Computed values

With vdW-DF-cx, we obtain for La6InPb3 intermetallic [Pmm2] a calculated bandgap energy of 0.0 eV.